Relaxed structures from a DFT study of interstitial Zr at the Lomer edge dislocation in Si (Fd-3m)

They can include metastable forms and reference structures, such as a clean host or a free molecule. Learned potentials proposed many of the starting structures, and made any amorphous part.

The defect in the dipole's cell (Si560Zr), relaxed in r2SCAN:
561
Lattice="19.118 -19.3038 -1.9265 19.1181 19.3038 1.9234 0 0 15.3992" pbc="T T T"
Si 19.29 -17.16 0.05
Si 17.452 -15.787 0.028
Si 21.283 -15.809 0.017
Si 15.895 -11.683 0
Si 19.635 -11.729 0.002
Si 23.473 -11.725 0.001
Si 12.129 -11.563 -0.002
Si 25.446 -10.371 -0.001
Si 10.196 -10.298 -0.001
Si 14.05 -10.297 -0.001
Si 17.782 -10.319 0
Si 21.553 -10.339 -0.001
Si 8.271 -6.475 0
Si 12.112 -6.476 -0.001
Si 15.819 -6.313 -0.001
Si 19.515 -6.197 -0.002
Si 23.369 -6.173 -0.002
Si 27.292 -6.072 -0.002
Si 31.15 -6.12 -0.003
Si 10.193 -5.24 -0.001
Si 6.49 -5.023 0
Si 13.894 -5.026 -0.001
Si 33.18 -4.886 -0.003
Si 17.567 -4.816 -0.001
Si 21.374 -4.807 -0.002
Si 25.25 -4.747 -0.002
Si 29.224 -4.616 -0.002
Zr 33.8 -1.821 -0.004
Si 11.398 -1.25 0
Si 9.021 -1.247 -0.001
Si 5.459 -0.759 0
Si 14.976 -0.764 -0.001
Si 31.445 -0.759 -0.004
Si 1.63 -0.694 0
Si 18.842 -0.708 -0.001
Si 22.707 -0.665 -0.002
Si 26.647 -0.546 -0.002
Si 36.304 -0.45 -0.005
Si 18.903 -18.539 1.946
Si 17.611 -14.452 1.948
Si 21.428 -14.459 1.943
Si 19.555 -13.081 1.937
Si 23.418 -13.115 1.933
Si 15.83 -12.993 1.926
Si 10.194 -9.017 1.924
Si 14.046 -9.013 1.924
Si 17.777 -8.985 1.925
Si 21.543 -8.953 1.926
Si 29.28 -8.958 1.934
Si 25.432 -8.943 1.927
Si 8.262 -7.75 1.925
Si 12.123 -7.75 1.924
Si 15.888 -7.624 1.925
Si 19.618 -7.562 1.925
Si 23.456 -7.57 1.926
Si 27.349 -7.504 1.931
Si 10.203 -3.995 1.924
Si 6.6 -3.723 1.925
Si 13.808 -3.726 1.925
Si 17.38 -3.46 1.923
Si 33.175 -3.509 1.94
Si 21.193 -3.438 1.924
Si 25.113 -3.351 1.924
Si 8.519 -2.478 1.924
Si 11.89 -2.481 1.926
Si 5.018 -2.09 1.924
Si 15.398 -2.097 1.924
Si 19.185 -2.051 1.924
Si 23.027 -2.021 1.924
Si 26.992 -1.905 1.928
Si 35.822 -1.802 1.865
Si 7.958 1.899 1.927
Si 12.454 1.894 1.925
Si 3.971 2.036 1.93
Si 16.451 2.023 1.924
Si 20.305 2.058 1.924
Si 24.102 2.102 1.924
Si 34.627 2.135 1.935
Si 31.031 2.449 1.931
Si 27.615 2.495 1.934
Si 10.204 3.111 1.926
Si 6.066 3.35 1.928
Si 14.346 3.343 1.925
Si 18.29 3.441 1.924
Si 22.115 3.464 1.924
Si 25.693 3.733 1.929
Si 32.96 3.696 1.912
Si 29.338 3.974 1.922
Si 8.251 7.474 1.925
Si 12.126 7.478 1.924
Si 16.034 7.573 1.924
Si 19.876 7.569 1.924
Si 23.609 7.628 1.923
Si 27.383 7.741 1.922
Si 10.182 8.912 1.924
Si 14.049 8.931 1.924
Si 17.95 8.963 1.924
Si 21.72 8.992 1.923
Si 25.459 9.007 1.922
Si 23.675 12.997 1.923
Si 16.075 13.144 1.924
Si 19.957 13.126 1.924
Si 18.089 14.52 1.924
Si 21.927 14.499 1.924
Si 29.156 -3.201 1.957
Si 31.297 -2.026 1.98
Si 17.396 -15.839 3.848
Si 12.129 -11.566 3.847
Si 10.197 -10.299 3.848
Si 12.112 -6.475 3.849
Si 15.821 -6.312 3.849
Si 19.519 -6.195 3.849
Si 23.378 -6.168 3.85
Si 10.193 -5.24 3.849
Si 6.492 -5.024 3.849
Si 13.895 -5.025 3.85
Si 17.569 -4.815 3.848
Si 21.38 -4.806 3.849
Si 9.01 -1.245 3.85
Si 11.39 -1.247 3.85
Si 14.975 -0.765 3.849
Si 18.843 -0.708 3.849
Si 22.711 -0.665 3.849
Si 31.929 -0.587 3.816
Si 12.844 0.544 3.85
Si 16.782 0.67 3.849
Si 20.651 0.714 3.849
Si 34.102 0.764 3.816
Si 28.115 1.238 3.843
Si 14.22 4.74 3.85
Si 18.111 4.811 3.849
Si 21.926 4.821 3.849
Si 33.027 5.009 3.837
Si 29.322 5.229 3.844
Si 16.109 6.17 3.849
Si 19.974 6.201 3.849
Si 27.398 6.464 3.846
Si 31.244 6.462 3.844
Si 21.717 10.329 3.847
Si 25.456 10.292 3.848
Si 14.041 10.365 3.85
Si 17.948 10.356 3.848
Si 16.022 11.736 3.846
Si 23.613 11.683 3.847
Si 19.872 11.753 3.846
Si 18.345 15.896 3.836
Si 22.152 15.856 3.847
Si 20.353 17.267 3.846
Si 19.231 -17.215 3.866
Si 21.241 -15.842 3.857
Si 15.89 -11.681 3.85
Si 19.635 -11.724 3.859
Si 23.475 -11.72 3.855
Si 25.448 -10.369 3.854
Si 14.047 -10.295 3.85
Si 17.779 -10.318 3.851
Si 21.554 -10.336 3.855
Si 8.273 -6.476 3.85
Si 27.307 -6.071 3.867
Si 31.227 -6.071 3.864
Si 33.291 -4.787 3.896
Si 25.264 -4.745 3.852
Si 29.251 -4.626 3.878
Si 5.427 -0.759 3.852
Si 1.561 -0.696 3.851
Si 35.971 -0.586 3.857
Si 26.645 -0.544 3.851
Si 7.559 0.547 3.851
Si 3.623 0.678 3.85
Si 24.518 0.769 3.85
Si 30.499 1.225 3.85
Si 10.199 4.571 3.851
Si 6.18 4.745 3.854
Si 25.603 5.031 3.853
Si 8.237 6.032 3.853
Si 12.157 6.033 3.851
Si 23.676 6.318 3.851
Si 12.086 11.78 3.866
Si 18.862 -18.577 5.774
Si 17.579 -14.485 5.773
Si 21.412 -14.474 5.773
Si 19.534 -13.104 5.773
Si 23.407 -13.125 5.772
Si 15.825 -12.994 5.774
Si 10.195 -9.019 5.774
Si 14.046 -9.01 5.774
Si 17.776 -8.983 5.774
Si 21.548 -8.945 5.774
Si 25.436 -8.941 5.78
Si 29.295 -8.944 5.781
Si 8.264 -7.751 5.775
Si 12.123 -7.749 5.774
Si 15.888 -7.623 5.774
Si 19.619 -7.56 5.774
Si 23.463 -7.565 5.775
Si 27.355 -7.504 5.786
Si 10.195 -3.994 5.774
Si 6.586 -3.722 5.774
Si 13.805 -3.724 5.774
Si 17.384 -3.459 5.773
Si 21.206 -3.435 5.773
Si 25.149 -3.343 5.773
Si 33.464 -3.327 5.772
Si 29.294 -3.123 5.772
Si 8.508 -2.478 5.774
Si 11.884 -2.48 5.775
Si 4.992 -2.095 5.774
Si 15.399 -2.098 5.774
Si 19.191 -2.052 5.774
Si 23.045 -2.019 5.774
Si 35.584 -1.997 5.752
Si 27.043 -1.897 5.774
Si 31.558 -1.9 5.769
Si 7.947 1.896 5.776
Si 12.452 1.894 5.774
Si 3.95 2.028 5.777
Si 16.45 2.023 5.774
Si 20.305 2.058 5.774
Si 24.099 2.102 5.775
Si 34.521 2.09 5.759
Si 27.623 2.473 5.77
Si 31.009 2.465 5.771
Si 10.199 3.109 5.775
Si 6.052 3.343 5.775
Si 14.345 3.342 5.774
Si 18.289 3.44 5.774
Si 22.113 3.466 5.774
Si 25.701 3.721 5.773
Si 32.929 3.716 5.769
Si 29.318 3.982 5.769
Si 8.251 7.473 5.781
Si 12.128 7.479 5.776
Si 16.035 7.573 5.774
Si 19.876 7.57 5.773
Si 23.608 7.63 5.775
Si 27.384 7.74 5.772
Si 10.181 8.908 5.785
Si 14.053 8.933 5.776
Si 17.951 8.964 5.773
Si 21.719 8.993 5.773
Si 25.46 9.007 5.772
Si 23.68 12.996 5.773
Si 16.106 13.143 5.766
Si 19.967 13.127 5.767
Si 18.103 14.523 5.761
Si 21.931 14.496 5.769
Si 19.23 -17.216 7.681
Si 17.396 -15.84 7.698
Si 21.24 -15.843 7.689
Si 15.89 -11.681 7.698
Si 19.634 -11.725 7.688
Si 23.472 -11.725 7.692
Si 12.129 -11.566 7.7
Si 25.444 -10.377 7.695
Si 10.197 -10.3 7.7
Si 14.047 -10.295 7.698
Si 17.779 -10.319 7.697
Si 21.554 -10.337 7.692
Si 8.274 -6.475 7.699
Si 12.113 -6.474 7.699
Si 15.822 -6.311 7.699
Si 19.523 -6.193 7.698
Si 23.388 -6.165 7.698
Si 27.336 -6.043 7.698
Si 31.265 -6.038 7.697
Si 10.193 -5.239 7.699
Si 6.492 -5.024 7.699
Si 13.895 -5.025 7.699
Si 17.572 -4.815 7.698
Si 21.386 -4.805 7.698
Si 25.278 -4.74 7.698
Si 33.334 -4.734 7.697
Si 29.298 -4.58 7.697
Si 9.005 -1.246 7.699
Si 11.386 -1.246 7.699
Si 5.416 -0.763 7.699
Si 14.975 -0.765 7.698
Si 1.545 -0.703 7.699
Si 18.845 -0.708 7.698
Si 22.715 -0.665 7.698
Si 35.91 -0.658 7.696
Si 26.656 -0.544 7.698
Si 31.962 -0.548 7.697
Si 7.55 0.544 7.699
Si 12.843 0.543 7.699
Si 3.61 0.672 7.699
Si 16.782 0.669 7.698
Si 20.653 0.713 7.698
Si 24.523 0.767 7.698
Si 34.099 0.768 7.696
Si 28.119 1.242 7.697
Si 30.503 1.239 7.698
Si 10.197 4.569 7.7
Si 6.172 4.739 7.7
Si 14.221 4.74 7.699
Si 18.112 4.811 7.699
Si 21.925 4.823 7.698
Si 25.607 5.023 7.698
Si 33.019 5.015 7.697
Si 29.316 5.226 7.698
Si 8.231 6.026 7.701
Si 12.158 6.031 7.7
Si 16.11 6.17 7.699
Si 19.973 6.203 7.698
Si 23.679 6.314 7.698
Si 27.396 6.465 7.698
Si 31.235 6.464 7.697
Si 21.718 10.331 7.696
Si 25.458 10.291 7.698
Si 14.052 10.369 7.7
Si 17.952 10.357 7.697
Si 16.031 11.741 7.697
Si 23.615 11.682 7.697
Si 12.11 11.799 7.712
Si 19.874 11.757 7.694
Si 22.121 15.849 7.697
Si 18.294 15.878 7.695
Si 20.315 17.26 7.695
Si 18.902 -18.54 9.602
Si 17.61 -14.454 9.599
Si 21.426 -14.462 9.604
Si 19.554 -13.083 9.609
Si 23.416 -13.119 9.614
Si 15.83 -12.994 9.622
Si 10.194 -9.017 9.624
Si 14.047 -9.013 9.624
Si 17.778 -8.985 9.622
Si 21.545 -8.952 9.619
Si 25.434 -8.946 9.614
Si 29.294 -8.946 9.614
Si 8.263 -7.75 9.624
Si 12.124 -7.75 9.624
Si 15.889 -7.625 9.623
Si 19.62 -7.562 9.622
Si 23.46 -7.57 9.619
Si 27.353 -7.507 9.609
Si 10.195 -3.994 9.624
Si 6.586 -3.722 9.624
Si 13.805 -3.724 9.623
Si 17.384 -3.459 9.623
Si 21.206 -3.435 9.623
Si 25.149 -3.343 9.622
Si 33.463 -3.328 9.621
Si 29.292 -3.123 9.622
Si 8.507 -2.478 9.624
Si 11.884 -2.48 9.623
Si 4.992 -2.095 9.625
Si 15.399 -2.098 9.623
Si 19.191 -2.052 9.623
Si 23.045 -2.019 9.622
Si 35.584 -1.998 9.641
Si 27.043 -1.897 9.622
Si 31.558 -1.9 9.625
Si 7.947 1.895 9.622
Si 12.452 1.893 9.623
Si 3.948 2.027 9.622
Si 16.451 2.022 9.623
Si 20.305 2.058 9.623
Si 24.099 2.102 9.622
Si 34.521 2.09 9.634
Si 27.622 2.473 9.624
Si 31.008 2.465 9.625
Si 10.199 3.108 9.623
Si 6.051 3.341 9.622
Si 14.346 3.342 9.624
Si 18.29 3.44 9.623
Si 22.113 3.466 9.623
Si 25.7 3.721 9.623
Si 32.929 3.716 9.626
Si 29.318 3.982 9.626
Si 8.252 7.472 9.623
Si 12.131 7.479 9.623
Si 16.038 7.573 9.624
Si 19.876 7.571 9.623
Si 23.608 7.631 9.62
Si 27.384 7.74 9.624
Si 10.184 8.908 9.623
Si 14.056 8.933 9.623
Si 17.952 8.966 9.624
Si 21.719 8.995 9.622
Si 25.46 9.007 9.623
Si 23.681 12.995 9.623
Si 16.109 13.145 9.624
Si 19.973 13.119 9.623
Si 18.11 14.51 9.623
Si 21.93 14.493 9.623
Si 19.288 -17.162 11.499
Si 17.452 -15.788 11.52
Si 21.281 -15.811 11.53
Si 15.895 -11.683 11.548
Si 19.634 -11.73 11.544
Si 23.472 -11.727 11.543
Si 12.129 -11.563 11.549
Si 25.446 -10.373 11.542
Si 10.196 -10.298 11.549
Si 14.05 -10.297 11.548
Si 17.782 -10.319 11.547
Si 21.553 -10.339 11.545
Si 8.273 -6.475 11.549
Si 12.113 -6.475 11.548
Si 15.821 -6.313 11.548
Si 19.519 -6.196 11.547
Si 23.377 -6.171 11.544
Si 27.306 -6.073 11.528
Si 31.226 -6.072 11.53
Si 10.193 -5.24 11.548
Si 6.492 -5.023 11.549
Si 13.895 -5.026 11.547
Si 17.57 -4.816 11.547
Si 21.38 -4.807 11.547
Si 33.291 -4.788 11.497
Si 25.263 -4.747 11.542
Si 29.249 -4.627 11.516
Si 9.01 -1.246 11.548
Si 11.39 -1.247 11.549
Si 5.426 -0.76 11.547
Si 14.976 -0.765 11.548
Si 1.56 -0.696 11.548
Si 18.843 -0.708 11.548
Si 22.711 -0.665 11.547
Si 35.97 -0.587 11.536
Si 26.645 -0.544 11.544
Si 7.558 0.547 11.548
Si 12.844 0.544 11.548
Si 3.622 0.677 11.549
Si 16.782 0.669 11.548
Si 20.651 0.714 11.547
Si 24.518 0.769 11.546
Si 30.499 1.225 11.545
Si 10.2 4.569 11.547
Si 6.178 4.741 11.544
Si 14.221 4.74 11.548
Si 18.112 4.811 11.548
Si 21.926 4.822 11.548
Si 25.602 5.031 11.542
Si 8.234 6.027 11.545
Si 12.159 6.032 11.547
Si 16.111 6.17 11.548
Si 19.974 6.202 11.548
Si 23.675 6.319 11.545
Si 31.244 6.462 11.55
Si 21.719 10.329 11.549
Si 25.457 10.292 11.548
Si 14.052 10.368 11.547
Si 16.03 11.741 11.55
Si 23.614 11.682 11.548
Si 12.109 11.798 11.535
Si 22.121 15.849 11.549
Si 20.315 17.26 11.55
Si 31.929 -0.587 11.578
Si 34.101 0.763 11.577
Si 28.115 1.238 11.551
Si 33.026 5.008 11.558
Si 29.322 5.229 11.551
Si 27.398 6.464 11.55
Si 17.952 10.357 11.55
Si 19.875 11.755 11.552
Si 18.294 15.878 11.552
Si 29.156 -3.202 13.438
Si 31.296 -2.027 13.414
Si 19.097 -18.412 13.475
Si 17.607 -14.467 13.473
Si 21.423 -14.465 13.472
Si 19.549 -13.088 13.473
Si 23.415 -13.119 13.472
Si 15.834 -12.996 13.474
Si 10.194 -9.016 13.474
Si 14.047 -9.013 13.473
Si 17.777 -8.986 13.473
Si 21.543 -8.953 13.471
Si 29.28 -8.959 13.46
Si 25.431 -8.945 13.469
Si 8.262 -7.75 13.474
Si 12.124 -7.75 13.473
Si 15.889 -7.625 13.473
Si 19.618 -7.562 13.472
Si 23.456 -7.571 13.47
Si 27.348 -7.505 13.464
Si 10.203 -3.995 13.474
Si 6.6 -3.723 13.474
Si 13.808 -3.726 13.472
Si 17.38 -3.46 13.473
Si 33.176 -3.509 13.453
Si 21.193 -3.438 13.472
Si 25.113 -3.352 13.47
Si 8.519 -2.478 13.474
Si 11.89 -2.481 13.472
Si 5.018 -2.09 13.476
Si 15.398 -2.098 13.473
Si 19.185 -2.052 13.473
Si 23.027 -2.021 13.472
Si 26.992 -1.906 13.466
Si 35.822 -1.803 13.528
Si 7.957 1.898 13.471
Si 12.454 1.894 13.473
Si 3.971 2.035 13.469
Si 16.451 2.023 13.473
Si 20.306 2.058 13.473
Si 24.102 2.102 13.473
Si 34.625 2.134 13.459
Si 31.03 2.449 13.464
Si 27.615 2.495 13.46
Si 10.204 3.11 13.472
Si 6.065 3.348 13.471
Si 14.347 3.343 13.473
Si 18.29 3.441 13.473
Si 22.115 3.465 13.473
Si 25.692 3.734 13.466
Si 32.959 3.696 13.483
Si 29.338 3.974 13.473
Si 8.25 7.471 13.468
Si 12.128 7.478 13.471
Si 16.035 7.572 13.473
Si 19.876 7.57 13.474
Si 23.609 7.629 13.473
Si 27.383 7.741 13.474
Si 10.18 8.907 13.463
Si 14.052 8.932 13.472
Si 17.951 8.964 13.474
Si 21.72 8.992 13.473
Si 25.459 9.007 13.473
Si 23.679 12.996 13.473
Si 16.106 13.143 13.482
Si 19.967 13.126 13.479
Si 18.103 14.522 13.486
Si 21.931 14.497 13.477
Si 12.846 0.545 15.398
Si 7.577 0.55 15.399
Si 3.666 0.685 15.399
Si 16.782 0.67 15.398
Si 20.65 0.714 15.398
Si 24.518 0.765 15.398
Si 34.356 0.865 15.397
Si 28.071 1.276 15.397
Si 30.44 1.275 15.397
Si 10.199 4.57 15.398
Si 6.18 4.743 15.398
Si 14.22 4.74 15.398
Si 18.111 4.811 15.398
Si 21.926 4.821 15.398
Si 25.606 5.027 15.397
Si 33.026 5.014 15.397
Si 29.323 5.225 15.397
Si 8.236 6.032 15.397
Si 12.157 6.033 15.398
Si 16.109 6.17 15.399
Si 19.974 6.201 15.398
Si 23.678 6.316 15.398
Si 27.4 6.462 15.398
Si 31.241 6.464 15.397
Si 21.717 10.329 15.398
Si 25.456 10.293 15.398
Si 14.041 10.365 15.398
Si 17.948 10.356 15.4
Si 16.021 11.736 15.402
Si 23.612 11.683 15.398
Si 12.085 11.779 15.381
Si 19.872 11.753 15.4
Si 18.345 15.895 15.411
Si 22.152 15.856 15.4
Si 20.353 17.267 15.4
